DFT results

When substitutional aluminum on the boron site (Al_B) in silver tetracyanoborate (AgBC4N4) in P-43m, #215 (1 in 4) is calculated with DFT (LDA) (remark: doubtful: it includes the strain energy of another functional's geometry), the energy of substitution is 0.54 eV.